Computed values

HSE06+D3(BJ) gives monoclinic ScSbS3 (#12) a CBM effective mass of 0.63 mₑ.
r2SCAN+D3(BJ) gives an atomically thin sheet of monoclinic Sn2PtS6 (#12) (2 monolayers) a CBM effective mass of 0.70 mₑ.
r2SCAN predicts that rhombohedral MgHgZn2S4 (#160) has a CBM effective mass of 0.18 mₑ.
TASK gives rhombohedral In2ZrBr6 (#148) a CBM effective mass of 2.02 mₑ.